Calculated properties

According to PET-OMat-S (machine-learned potential), K substituting for Rb in RbPO3 (P21/c) (1 in 8) has a substitution energy of 0.0 eV.
At the r2SCAN+D3(BJ) level, S$_{O}$ in Rb$_2$Cs$_2$OBr$_2$ (I4/mmm, tetragonal) (1-in-5 replacement) (remark: doubtful: it includes the strain energy of another functional's geometry) shows a substitution energy of 0.8 eV.
At the PBEsol+D3(BJ) level, Ge substituting for In in InAlBi2 (I-42d) (1 in 8) (remark: doubtful: it includes the strain energy of another functional's geometry) shows a substitution energy of 0.6 eV.
At the PBEsol level, Ga$_{Al}$ in Al$_3$Cu$_2$RhHf$_3$ (P31m, trigonal) (1-in-9 replacement) shows a substitution energy of 0.0 eV.
According to PBEsol, Si substituting for Pt in fluorite-type PtAl2 (Fm-3m) (1 in 8) has a substitution energy of 1.8 eV.
At the TM level, Bi$_{Zr}$ (site 2 of 3) in Zr$_3$S$_2$Te$_4$ (P3m1, trigonal) (1-in-12 replacement) (remark: doubtful: it includes the strain energy of another functional's geometry) shows a substitution energy of 3.3 eV.
At the r2SCAN+SOC level, Pb$_{Ge}$ (site 2 of 3) in Rh$_2$YLaGe$_4$ (C2/m, monoclinic) (1-in-16 replacement) (remark: doubtful: it includes the strain energy of another functional's geometry) shows a substitution energy of 1.0 eV.
At the r2SCAN level, S$_{P}$ in Cd$_2$Si$_2$PAs$_3$ (C2, monoclinic) (1-in-4 replacement) shows a substitution energy of 0.6 eV.
At the WC level, Re$_{Cu}$ in MoCuO$_4$-III (P-1, triclinic) (1-in-4 replacement) (remark: not the ground state; doubtful: it includes the strain energy of another functional's geometry) shows a substitution energy of -2.7 eV.
At the r2SCAN level, Ge substituting for Al in BaZn3Al4 (P4/mmm) (1 in 16) (remark: doubtful) shows a substitution energy of 0.1 eV.
According to r2SCAN+rVV10, Au$_{Si}$ (site 1 of 3) in orthorhombic BaSi$_2$ (1-in-32 replacement) has a substitution energy of 1.0 eV.
According to BEEF-vdW, Br substituting for I in Cd2P3I (C2/c) (1 in 6) has a substitution energy of -0.5 eV.